Calculated properties

## a-SiO2 with F at an areal density of 4.1 × 10¹⁴ cm⁻², etch step (*O)SiF3 + NF3(g) → *ONF2 + SiF4(g) (NF3 breaking the last Si-O back bond; once the site has reacted with 1 HF), surface Si with pre-reaction bonds to F of 1.56, 1.57 and 1.57 Å and to O of 1.61 Å, of which the 1.61 Å one breaks, lateral cell area 1.45 nm²
HSE06-D3(BJ)//r2SCAN+rVV10 with a CCSD(T) cluster correction results
remark: not checked against measurements; a better way to the gas may need less; one patch of a glass that a learned potential made; one site of one small amorphous model; the surface is metastable, as it has a lower form
desorption energy of the gaseous product: 0.29 eV

## hydroxylated monoclinic (-111) HfO2 with surface densities of 2.3 × 10¹⁴ cm⁻² terminal OH, 2.3 × 10¹⁴ cm⁻² bridging OH and 2.3 × 10¹⁴ cm⁻² H2O, surface O atom (bonded to H and Hf, and to Mg of the adsorbate; level with the adsorbate-free surface's top heavy atom) beside the adsorbed product of the step O-H* + MgCp2 → O-Mg(C5H5)* + CpH, coverage = 0.76/nm2
PBEsol ΔSCF on r2SCAN+rVV10 geometries results
remark: its lab check passed, but had no case like this; the product may have lower forms
core-level O 1s binding energy (from the vacuum level of the adsorbate-free surface, calibrated to one measured line): 535.90 eV
core-level O 1s binding-energy shift (relative to the substrate's own line): 1.02 eV